First-principles data

Crystal & Case & Method & Remark & Result \\
\hline
bare NiSi(010), in the setting Pnma, whose b is the shortest axis & surface Si atom (bonded to 4 Ni and Si, and to N of the adsorbate; 0.1 Å above the adsorbate-free surface's top heavy atom) beside intact adsorbed SiH2(NHtBu)2, coverage 0.44 per nm² & r2SCAN ΔSCF on r2SCAN+rVV10 geometries & its lab check passed, but had no case like this; the thin slab distorts; the surface is metastable, as it has a lower form & BE(Si 2p3/2) relative to the Fermi edge with single-line experimental calibration 99.92 eV; Si 2p3/2 binding energy shift relative to the substrate peak 0.36 eV; Si 2p3/2 initial-state shift vs. the substrate line 0.34 eV; final-state (screening) contribution to the Si 2p3/2 binding energy shift from the substrate line 0.02 eV \\
Si(111), with one CH3 on each top Si atom & surface Si atom (bonded to Si, and to 3 O of the adsorbate; 2.8 Å below the adsorbate-free surface's top heavy atom) beside reacted RuO4 (split into HORu (with H from the slab, on C) and 3 × O (on Si)), coverage 0.87 per nm² & HSE06 ΔSCF on r2SCAN+rVV10 geometries & its lab check passed, but had no case like this; other products may be lower & Si 2p3/2 binding energy (referenced to the vacuum level of the adsorbate-free surface, calibrated to one measured line) 105.21 eV; Si 2p3/2 binding energy shift relative to the substrate peak 2.07 eV \\
bare (0001) face of beta-Si$_3$N$_4$ & surface Si atom (bonded to 3 N, and to F of the adsorbate; 0.4 Å below the adsorbate-free surface's top heavy atom) beside reacted BF3 (split into BF2 (on N and Si) and F (on Si)), coverage 0.67 per nm² & r2SCAN ΔSCF on r2SCAN+rVV10 geometries & its lab check passed, but had no case like this; the surface is metastable, as it has a lower form; other products may be lower & Si 2p3/2 binding energy (referenced to the vacuum level of the adsorbate-free surface, calibrated to one measured line) 107.65 eV; Si 2p3/2 binding energy shift relative to the substrate peak 0.84 eV; Si 2p3/2 initial-state shift vs. the substrate line 0.67 eV; final-state (screening) contribution to the Si 2p3/2 binding energy shift from the substrate line 0.17 eV \\
hydroxylated anatase TiO$_2$(001) at a terminal OH coverage of 4.7 nm⁻² & Si atom (bonded to 3 H and N, and to O of the surface) of intact adsorbed trisilylamine, coverage 0.78 per nm² & PBEsol ΔSCF on r2SCAN+rVV10 geometries & its lab check passed, but had no case like this; the real surface's full reconstruction is left out & Si 2p3/2 binding energy (referenced to the vacuum level of the adsorbate-free surface, calibrated to one measured line) 106.42 eV \\
OH/H-terminated Ge(100)-(2×1) (one of each per dimer, all OH on the same side of the dimer row) & Si atom (in HISi; bonded to H and I, and to 2 O of the surface) of reacted SiH2I2 (split into H3IO2Si (with H2O2 from the slab, with no bond to the surface), H (on Ge) and I (on Ge)), coverage 0.78 per nm² & r2SCAN ΔSCF on r2SCAN+rVV10 geometries & its lab check passed, but had no case like this; other products may be lower & Si 2p3/2 binding energy (referenced to the vacuum level of the adsorbate-free surface, calibrated to one measured line) 106.84 eV \\
pristine Si$_{0.5}$Ge$_{0.5}$(100) with buckled dimers in a p(2×2) arrangement & surface Si atom (bonded to Si and Ge, and to 2 O of the adsorbate; 0.4 Å below the adsorbate-free surface's top heavy atom) beside reacted H2O2 (split into OH (on Ge and Si) and OH (on Si)), coverage 0.82 per nm² & PBEsol ΔSCF on r2SCAN+rVV10 geometries & one random arrangement of the alloy; other products may be lower & Si 2p3/2 binding energy (referenced to the vacuum level of the adsorbate-free surface, calibrated to one measured line) 105.93 eV; Si 2p3/2 binding energy shift relative to the substrate peak 1.64 eV \\
clean wurtzite ZnO(10-10) & Si atom (in Cl3Si; bonded to 3 Cl, and to O of the surface) of the adsorbed product of the step Si2Cl6 → SiCl3* + SiCl3* (SiCl3 = trichlorosilyl), coverage 0.75 per nm² & HSE06 ΔSCF on r2SCAN+rVV10 geometries & its lab check passed, but had no case like this; the product may have lower forms & Si 2p3/2 binding energy (referenced to the vacuum level of the adsorbate-free surface, calibrated to one measured line) 108.77 eV \\
pristine CoSi$_2$(111) terminated by a complete Si–Co–Si triple layer & surface Si atom (bonded to 3 Co and Si, and to O of the adsorbate; 0.6 Å above the adsorbate-free surface's top heavy atom) beside intact adsorbed RuO4, coverage 0.91 per nm² & PBEsol ΔSCF on r2SCAN+rVV10 geometries & its lab check passed, but had no case like this; partly dissociated, with a bond stretched by over 18%; may be in another magnetic state; at best metastable, as a reacted form is lower; a bond of the surface opens & BE(Si 2p3/2) relative to the Fermi edge with single-line experimental calibration 99.31 eV; Si 2p3/2 binding energy shift relative to the substrate peak -0.26 eV \\
pristine bixbyite-type In$_2$O$_3$(111) & Si atom (in F3Si; bonded to 3 F, and to O of the surface) of reacted SiF4 (split into F3Si (on O) and F (on In)), coverage 0.56 per nm² & r2SCAN ΔSCF on r2SCAN+rVV10 geometries & its lab check passed, but had no case like this; other products may be lower & Si 2p3/2 binding energy (referenced to the vacuum level of the adsorbate-free surface, calibrated to one measured line) 108.98 eV \\